DFT results

1. amorphous In-Ga-Zn oxide (In:Ga:Zn = 5:1:6), In atom (bonded to 5 O; 2.59 Å from the defect) at an O vacancy holding two H (charge +2; as one H on metal and a hydroxyl; the missing O was bonded to 3 In; nearest metals In at 2.0 Å, In at 2.3 Å, In at 2.6 Å, In at 2.9 Å and In at 3.3 Å): LAK on r²SCAN geometries (remark: such values missed their lab check, which had only other elements; a learned potential made the glass; the sign means little, as η is near 1) indium-115 quadrupolar coupling C_Q 152 MHz
2. amorphous In-Ga-Zn oxide (In:Ga:Zn = 4:1:1), In atom (bonded to 5 O at 2.10 to 2.22 Å), defect-free, quenched sample 4: r²SCAN with semicore states (remark: such values missed their lab check, which had only other elements; a learned potential made the glass) indium-115 quadrupolar coupling C_Q 360 MHz
3. amorphous In-Ga-Zn-O (In:Ga:Zn = 1:3:2), In atom (with a share of the trapped electrons; neighbours O at 2.10, 2.22, 2.30 and 2.49 Å; nearest metal Ga at 2.65 Å; 3.44 Å from the defect) at interstitial H (charge -1; as a hydroxyl; nearest metals Ga at 2.4 Å, Zn at 2.5 Å, Zn at 2.5 Å, Zn at 2.7 Å and Ga at 2.7 Å): r²SCAN (remark: such values missed their lab check, which had only other elements; a learned potential made the glass; metals trap two of the electrons, and in HSE06 such forms are almost never as stable as charge +1; includes a lasting rearrangement of the glass; the sign means little, as η is near 1) indium-115 quadrupolar coupling C_Q -468 MHz, electric-field-gradient (EFG) asymmetry η 0.92
4. amorphous In-Ga-O with In:Ga = 1:1, In atom (bonded to 6 O; 2.50 Å from the defect) at interstitial H (charge -1; as a hydroxyl; nearest metals In at 2.4 Å, In at 2.5 Å, Ga at 2.8 Å, In at 2.9 Å and In at 3.0 Å): HSE06 on r²SCAN geometries (remark: such values missed their lab check, which had only other elements; a learned potential made the glass; it may ionize in a larger cell; metals trap two of the electrons, and in HSE06 such forms are almost never as stable as charge +1; includes a lasting rearrangement of the glass) indium-115 quadrupolar coupling C_Q -125 MHz
5. InGaZnO4 in the amorphous phase, In atom (bonded to 6 O at 2.07 to 2.22 Å), pristine, quenched model 6: HSE06 on r²SCAN geometries (remark: such values missed their lab check, which had only other elements; a learned potential made the glass) indium-115 quadrupolar coupling C_Q 177 MHz
6. amorphous In-Ga-Zn-O (In:Ga:Zn = 2:3:1), In atom (bonded to 6 O; to 5 O without the defect; 2.89 Å from the defect) at interstitial H (charge -1; as a hydroxyl; nearest metals Ga at 2.5 Å, Ga at 2.6 Å, Ga at 2.6 Å, In at 2.9 Å and In at 2.9 Å): LAK on r²SCAN geometries (remark: such values missed their lab check, which had only other elements; a learned potential made the glass; it may ionize in a larger cell; metals trap two of the electrons, and in HSE06 such forms are almost never as stable as charge +1) indium-115 quadrupolar coupling C_Q 121 MHz
7. amorphous In-Ga-Zn-O (In:Ga:Zn = 2:1:1), In atom (bonded to 5 O at 2.04 to 2.17 Å), pristine, quenched model 2: LAK on r²SCAN geometries (remark: such values missed their lab check, which had only other elements; a learned potential made the glass) indium-115 quadrupolar coupling C_Q 223 MHz
8. amorphous In-Ga-Zn oxide (In:Ga:Zn = 1:1:2), In atom (bonded to 6 O; 3.89 Å from the defect) at an O vacancy (charge 0; the missing O was bonded to 2 In and 2 Zn; nearest metals Zn at 1.7 Å, In at 2.0 Å, In at 2.1 Å, Zn at 2.4 Å and In at 3.2 Å): LAK on r²SCAN geometries (remark: such values missed their lab check, which had only other elements; a learned potential made the glass) indium-115 quadrupolar coupling C_Q 215 MHz
9. amorphous In-Ga-Zn oxide (In:Ga:Zn = 2:1:2), In atom (bonded to 4 O at 2.02 to 2.17 Å), defect-free, quenched sample 2: r²SCAN (remark: such values missed their lab check, which had only other elements; a learned potential made the glass) indium-115 quadrupolar coupling C_Q 347 MHz, electric-field-gradient (EFG) asymmetry η 0.33
10. amorphous In-Ga-Zn-O (In:Ga:Zn = 10:1:1), In atom (neighbours O at 2.12, 2.14, 2.16, 2.18 and 2.63 Å; H at 1.92 Å; nearest metal Ga at 3.11 Å; 1.92 Å from the defect) at interstitial H (charge -1; as H on metal; nearest metals In at 1.9 Å, In at 2.0 Å, Ga at 2.8 Å, Ga at 3.0 Å and In at 3.1 Å): HSE06 on r²SCAN geometries (remark: such values missed their lab check, which had only other elements; a learned potential made the glass; usually not the lowest form at this charge) indium-115 quadrupolar coupling C_Q -188 MHz, electric-field-gradient (EFG) asymmetry η 0.52
11. amorphous In-Zn-O with In:Zn = 2:1, In atom (bonded to 6 O at 2.13 to 2.36 Å), pristine, quenched model 2: r²SCAN (remark: such values missed their lab check, which had only other elements; a learned potential made the glass) indium-115 quadrupolar coupling C_Q -208 MHz, electric-field-gradient (EFG) asymmetry η 0.31
12. amorphous In-Zn oxide (In:Zn = 1:1), In atom (bonded to 6 O; to 5 O without the defect; 3.01 Å from the defect) at interstitial H (charge +1; as a hydroxyl; nearest metals In at 2.6 Å, Zn at 2.6 Å, In at 2.7 Å, In at 2.9 Å and In at 3.0 Å): HSE06 on r²SCAN geometries (remark: such values missed their lab check, which had only other elements; a learned potential made the glass; includes a lasting rearrangement of the glass) indium-115 quadrupolar coupling C_Q -154 MHz